Q: What does LAK on r²SCAN geometries give for an O atom (bonded to 2 In and 1 Ga; 2.83 Å from the defect) at interstitial H (charge -1; as H on metal; nearest metals In at 1.9 Å, In at 2.0 Å, In at 3.6 Å, In at 3.7 Å and In at 3.7 Å) in InGaZnO4 in a low-density amorphous state at 5.53 g/cm³ (remark: such values missed their lab check; a learned potential made the glass; usually not the lowest form at this charge)?
A: The ¹⁷O QCC (C_Q) is 3.84 MHz.